AgPdV2 in P4/mmm; r2SCAN+SOC; atomic volume 14.4 Å³/atom
MoWC in Pca21, +0.8% uniaxial strain along [001]; DFT-PBEsol; atomic volume 12.3 Å³/atom
BiY2O2 in I4/mmm; DFT-PBEsol; atomic volume 19.7 Å³/atom
PuAl3 in Pm-3m, +1.5% biaxial strain in the (001) plane; MACE-MPA-0 (machine-learned potential); atomic volume 19.9 Å³/atom
ScTlSe2O8 in P-3m1; DFT-PBEsol; atomic volume 17.1 Å³/atom
CoMnV6 in Pm-3; DFT-r2SCAN; atomic volume 12.4 Å³/atom
Fe15Mn in Pm-3m; DFT-r2SCAN (remark: doubtful: the run may have ended in a false, metastable or unconverged electronic or spin state); atomic volume 12.0 Å³/atom
CuCr3 in Cmmm; SevenNet-0 (machine-learned potential); atomic volume 11.6 Å³/atom
PtPd2W in I4/mmm; DFT-r2SCAN; atomic volume 15.0 Å³/atom
Cu2Nb in Immm; HISS; atomic volume 13.7 Å³/atom
Zn2TlKP2 in P-3m1; DFT-PBEsol; atomic volume 23.2 Å³/atom
ordered InAs0.25Sb0.75 in I-42m; AM05; atomic volume 33.7 Å³/atom
V3FeAl2C2 in P3m1, -1% biaxial strain in the (0001) plane; DFT-PBEsol; atomic volume 11.3 Å³/atom
Rh4TiMg3 in P4/mmm, +1.2% uniaxial strain along [001]; PET-OMAD-S (machine-learned potential); atomic volume 14.5 Å³/atom
Hf2Ir3CuSi4 in P-4m2; optB86b-vdW; atomic volume 15.4 Å³/atom
Hg2Mg3S4Se in I-4m2; DFT-PBEsol; atomic volume 24.3 Å³/atom